First-principles data

At the r²SCAN level, Am₂MoN₄ in Fddd shows a resistivity–mean free path product along the worst axis of 105 ×10⁻¹⁶ Ω m² and a current spin polarisation P of 100 %.
At the r2SCAN+rVV10 level, La₂Pd₂Te in P4/mbm shows a resistivity–mean free path product along the worst axis of 35.7 ×10⁻¹⁶ Ω m².